crystal	case	theory	B-F distance (forming bond) [Å]	B-F Mayer bond order (forming bond)
RhF$_{6}$ + BCl$_{3}$ → RhClF$_{5}$ + BCl$_{2}$F TS (ligand exchange, gas phase)	spin quartet	ωB97X-D3(BJ)	1.34	1.17